DFT results

1. TiZr2S6, freestanding sheet, +2.4% in-plane uniaxial strain perpendicular to the shortest lattice vector: HSE03 computed E_g 1.25 eV
2. Sb4S3SeTe2, freestanding sheet: DFT (r2SCAN) computed E_g 0.88 eV